Calculated properties

According to DD-r2SCAN + one-dimensional multiphonon theory with HSE06 coupling, the point defect Co_Zr in m-ZrO₂ (spin state with total moment 4 μB for defect charge -1 and 3 μB for defect charge -2) (remark: the host also self-traps holes; from an extrapolated curve; other routes probably dominate; depends on where the coupling is taken; such values missed their lab check badly, and real capture can be far faster) has a direct MPE hole capture cross section at 300 K (initial charge -2) of 1.2e-18 cm². At the HISS + one-dimensional multiphonon theory with HSE06 coupling level, F on N's site next to a vacancy of Ga in wurtzite GaN in P63mc (net spin 2 μB at charge +1 and 1 μB at charge 0) (remark: the spin is unsure; from an extrapolated curve; such values missed their lab check badly, and real capture can be far faster) shows a direct MPE hole capture cross section at 300 K (initial charge 0) of 1.2e-17 cm². According to HISS + one-dimensional multiphonon theory with HSE06 coupling, the point defect W_Si in zinc-blende Si₀.₅Ge₀.₅ in F4̄3m (ordered compound, not a random alloy, M_tot(q = 0) = 2 μB, M_tot(q = -1) = 1 μB) (remark: the same atoms are lower as another defect; the spin is unsure; such values missed their lab check badly, and real capture can be far faster) has an electron capture cross-section σ_n at 300 K via direct multiphonon emission, defect charge q = 0 before capture of 4.7e-16 cm². According to r2SCAN + one-dimensional multiphonon theory with HSE06 coupling, the point defect Ba_Hf in monoclinic HfO₂ (spin state with total moment 1 μB for defect charge +1 and 0 μB for defect charge 0) (remark: the host also self-traps holes; from an extrapolated curve; near or past the s-wave limit, so it only shows fast capture; such values missed their lab check badly, and real capture can be far faster) has a direct MPE hole capture cross section at 300 K (initial charge 0) of 5.8e-16 cm².